Ba-substituted rocksalt SrO (4 Ba_Sr per 16-f.u. cell), one quasi-random cell, stress-free by HSE06 on r2SCAN+rVV10 geometries (remark: not checked against measurements) → ΔE with respect to 0.75 SrO (rock salt) + 0.25 BaO (rock salt) 43.0 meV per formula unit